Crystal & Symmetry & Theory & Computed bandgap energy [eV] \\
\hline
Zr$_{3}$S$_{2}$Te$_{2}$Se$_{2}$ & P1, #1 & r2SCAN+D3(BJ) & 0.3 \\